Calculations on Mg5ZnSe6 (space group Cm) with r2SCAN yield a mean atomic volume of 25.7 A^3/atom.
With PBEsol, we obtain for Sc6SbAs2Se3 (space group No. 12) a formation energy from the elements of -1.50 eV per atom.
Calculations on InSrP (space group No. 156) with PET-OMAD-S (machine-learned potential) yield a formation energy from the elements of -0.68 eV per atom.
With mBEEF, we obtain for baddeleyite titanium(IV) oxide (+3% shear strain between [100] and [010]) an E(ε) − E(0) of 3.030 meV atom⁻¹ and a τ of 3.374 GPa.